DFT results

Formula & Space group & Case & Functional & Tr(κ$_{ph}$)/3 at T = 300 K from the phonon Boltzmann equation at the r2SCAN level, with one atomic species assigned a different mass [W/m-K] & Maximum directional κ$_L$ at 300 K from the r2SCAN phonon Boltzmann transport equation with one element's mass modified [W/m-K] & Minimum over directions of the lattice thermal conductivity κ$_l$ at 300 K from r2SCAN Boltzmann transport with mass substitution on one element [W/m-K] & Lattice thermal conductivity anisotropy κ$_{max}$/κ$_{min}$ at 300 K with one element's mass changed (BTE, r2SCAN) & Orientationally averaged lattice thermal conductivity κ$_l$ at 300 K with monoisotopic elements and mass substitution on one species (Peierls–Boltzmann equation, r2SCAN) [W/m-K] & Average frequency-normalised phonon broadening at 300 K from Boltzmann transport in r2SCAN with a modified mass for one element [%] \\
\hline
GeO$_2$ (germanium dioxide) & Pbca & temperature: 300, mass of: Ge, mass: 118.7 & Boltzmann equation in r2SCAN, with Ge's mass set to 118.7 & 20.00 & 20.18 & 19.70 & 1.02 & 20.98 & 0.93 \\